Simulation summary

According to DFT-HSE06, an N dangling bond (backed by two Al and one Ga) with O in place of the N near the interface of SiO2 on the polar faces of Al0.25Ga0.75N (depth 1.0 Å in the Al$_{0.25}$Ga$_{0.75}$N, N-polar (000$\bar{1}$) face against SiO$_{2}$, interface 2) (remark: one site in one model; not checked against measurements) has a passivation reaction energy (negative if exothermic) exchanging atoms with O2 molecules and N2 molecules (Fermi level at mid-gap of Al0.25Ga0.75N) of -4.59 eV.